With DFT-r2SCAN, we obtain for Ca₄Ga₂N (I4₁/amd, #141) an interband ε2 (3 eV) of 11 and an interband ε2 (5 eV) of 4.9.

With DFT-r2SCAN, we obtain for YScNi2 (Amm2) an interband ε2 (0.5 eV) of 54, an interband ε2 (0.75 eV) of 36, an interband ε2 (1 eV) of 32, an interband ε2 (1.25 eV) of 32, an interband ε2 (1.5 eV) of 27 and an interband ε2 (2 eV) of 19.

Calculations on Co₈Ir (I4/mmm, #139) with DFT-r2SCAN yield an interband ε2 (3 eV) of 18 and an interband ε2 (5 eV) of 5.3.

With DFT-r2SCAN, we obtain for Y₃MgAl₈ (P3m1, #156) an interband ε2 (3 eV) of 19 and an interband ε2 (5 eV) of 6.4.

With DFT-r2SCAN, we obtain for MgIn2 (Cmcm) an interband ε2 (3 eV) of 3.6 and an interband ε2 (5 eV) of 0.80.

With DFT-r2SCAN, we obtain for Ni₈AlB₂ (C2/m, #12) an interband ε2 (0.5 eV) of 118, an interband ε2 (0.75 eV) of 67, an interband ε2 (1 eV) of 44, an interband ε2 (1.25 eV) of 34, an interband ε2 (1.5 eV) of 27 and an interband ε2 (2 eV) of 17.

Calculations on AgIn₃Sn₂Se₈ (R3m, #160) with r2SCAN+rVV10 yield an interband ε2 (0.5 eV) of 5.8, an interband ε2 (0.75 eV) of 6.2, an interband ε2 (1 eV) of 0.98, an interband ε2 (1.25 eV) of 1.7, an interband ε2 (1.5 eV) of 3.5 and an interband ε2 (2 eV) of 3.7.

Calculations on Ca2PtZn2 (C2/m) with DFT-r2SCAN yield an interband ε2 (3 eV) of 7.4 and an interband ε2 (5 eV) of 3.9.

With DFT-r2SCAN, we obtain for PtAg₅ (Cm, #8) an interband ε2 (3 eV) of 6.6 and an interband ε2 (5 eV) of 4.1.

With DFT-r2SCAN, we obtain for Sc₅Co₂ (C2/c, #15) an interband ε2 (3 eV) of 14 and an interband ε2 (5 eV) of 5.7.

With r2SCAN+U, we obtain for SrEuMnO₄ (I4mm, #107) an interband ε2 (3 eV) of 1.3 and an interband ε2 (5 eV) of 5.4.

Calculations on Hf₃TaC₄ (R3̄m, #166) with DFT-r2SCAN yield an interband ε2 (0.5 eV) of 31, an interband ε2 (0.75 eV) of 15, an interband ε2 (1 eV) of 11, an interband ε2 (1.25 eV) of 9.0, an interband ε2 (1.5 eV) of 7.0 and an interband ε2 (2 eV) of 9.9.

Calculations on Ba₃MgGa₄ (Pmmn, #59) with DFT-r2SCAN yield an interband ε2 (0.5 eV) of 20, an interband ε2 (0.75 eV) of 20, an interband ε2 (1 eV) of 26, an interband ε2 (1.25 eV) of 27, an interband ε2 (1.5 eV) of 25 and an interband ε2 (2 eV) of 21.

With DFT-r2SCAN, we obtain for La₈NiAl₂ (C2/m, #12) an interband ε2 (3 eV) of 12 and an interband ε2 (5 eV) of 4.9.

Calculations on Mg₂Ir₂B (Immm, #71) with DFT-r2SCAN yield an interband ε2 (3 eV) of 7.5 and an interband ε2 (5 eV) of 8.7.

Calculations on Y₃NiCu₃ (C2/m, #12) with DFT-r2SCAN yield an interband ε2 (0.5 eV) of 82, an interband ε2 (0.75 eV) of 49, an interband ε2 (1 eV) of 37, an interband ε2 (1.25 eV) of 27, an interband ε2 (1.5 eV) of 25 and an interband ε2 (2 eV) of 15.